{"formula": "AgLi4F5", "sg": "#12", "xc": "HSE06", "calculated minimum direct energy gap [eV]": 4.97}
{"formula": "CuBa2F6", "sg": "#64", "xc": "r2SCAN+U", "calculated VBM–CBM gap [eV]": 2.97}
{"formula": "SiPN3", "sg": "#4", "xc": "HSE06", "integrated molar absorption coefficient of the strongest IR line at the HSE06 level [km/mol per formula unit]": 1609, "ΣI_IR/V (all modes, HSE06) [km/mol per Å³]": 130.40, "fraction of the total IR intensity in the strongest line (HSE06) [%]": 22, "highest Γ-point phonon frequency without LO–TO splitting (HSE06) [cm⁻¹]": 1350}
{"formula": "FeGa2Se4", "sg": "P-42m", "xc": "r2SCAN", "formation energy [eV/atom]": -0.62}
{"formula": "(221) Mo3B2 surface", "sg": "#127", "xc": "r2SCAN", "surface energy [J/m²]": 3.07}
{"formula": "CoFe", "sg": "#227", "xc": "r2SCAN", "highest magnetic moment on any atom [μ_B]": 2.86, "volume magnetization μ0M [T]": 2.40, "spin polarization ratio at the Fermi energy (absolute value) [%]": 59, "energetic preference for ferromagnetism over the lowest-lying alternative ordering [meV per magnetic atom]": 269, "measured": "CoFe (Pm-3m): ordered moment 2.9 μB (for Fe, ordered alloy, neutron diffraction and magnetometer); CoFe (phase not stated): saturation magnetisation 2.45 T (293 K, Permendur, nominal 50% Co 50% Fe)"}
{"formula": "Bi6WO12", "sg": "R-3", "xc": "r2SCAN+rVV10", "calculated minimum direct energy gap [eV]": 2.90}
{"formula": "C2Cl4F2", "sg": "#14", "xc": "rev-vdW-DF2", "atomic volume [Å^3/atom]": 19.8}